| Formula | System | Method | Remark | Average QTAIM charge of the Si atoms directly bonded to it before the impulse [e] |
|---|---|---|---|---|
| H-passivated Si(111) (one H per top-layer Si) after substitution of Cl for H at 5.2 nm⁻² | recoil ejection of Cl from the surface, outermost Cl coordinated to 1 Si of the surface, kicked straight out along the normal, lateral cell area 1.15 nm², 0 K | DFT (r2SCAN) | Bader's method divides the host's own bonds unreliably | 0.55 |